| Crystal | Space group | Case | Method | Remark | Atomic spin population (Voronoi partitioning) [electrons] |
|---|---|---|---|---|---|
| monoclinic HfO<sub>2</sub> | P2<sub>1</sub>/c | Hf-site Tc, charge +2, spin 1/2, about C1 symmetry, nucleus: Hf with 7 O at 2.02 to 2.27 Å, 3.32 Å from the atom with the most spin | PBEsol on HSE06 geometries | - | 0.002 |
| 4H-SiC | P63mc | Pt on Si's site, 4H polytype, charge 0, spin 1, on the hexagonal site of Si, about Cs symmetry, nucleus: C with 4 Si at 1.88 to 1.89 Å, 4.76 Å from the atom with the most spin, mean of 4 alike | r2SCAN on HSE06 geometries | the ground state is unsure | 0.022 |
| diamond cubic Si | Fd-3m | Au on Si's site next to Te on Si's site, charge +1, spin 1, about C3v symmetry, nucleus: Si with 4 Si at 2.34 to 2.36 Å, 5.79 Å from the atom with the most spin, mean of 3 alike | PBEsol on HSE06 geometries | the ground state is unsure | 0.022 |